Calculated properties

[r²SCAN] KBe₂BO₃F₂ (R32, rhombohedral), -2.25% biaxial strain in the (10-10) plane, other dimensions held (remark: without LO-TO splitting): ω_max(Γ) = 1351 1/cm
[HSE06] Ge₃S₅Se (Cm, monoclinic): calculated band gap Eg = 0.93 eV
[r²SCAN] Rb₂CdF₂Cl₂ (I4/mmm, tetragonal), at 6 GPa: lowest zone-center optical phonon frequency (negative if imaginary) = 62.57 1/cm, average ε∞ = 2.678, orientationally averaged refractive index in the long-wavelength limit = 1.637, birefringence (ne − no) = 0.060
[SevenNet-0 (machine-learned potential)] KHBr₂ (I4/mcm, tetragonal): isotropic shear modulus μ (Hill approximation) = 3.77 GPa, polycrystalline Young's modulus (Hill) = 9.76 GPa, C11 = 16.53 GPa, C12 = 11.61 GPa, C13 = 2.22 GPa, C33 = 11.31 GPa
[HSE06] ZnGeIn4O8 (R3m): calculated band gap Eg = 0.77 eV
[r²SCAN] intermetallic Zn₃IrSn₈ (Pm3̄m, cubic) (remark: without LO-TO splitting): ω_max(Γ) = 152 1/cm
[MACE-MPA-0 (machine-learned potential)] Cd₆Te₅Se (Cm, monoclinic), +2.25% biaxial strain in the (010) plane: volume per atom = 36.5 Å³/atom
[HSE06+D3] PH₂F₃ (Cmcm, orthorhombic), at 1 GPa: maximum first-shell bond length around hydrogen = 1.379 Å, volume change = -6.721 %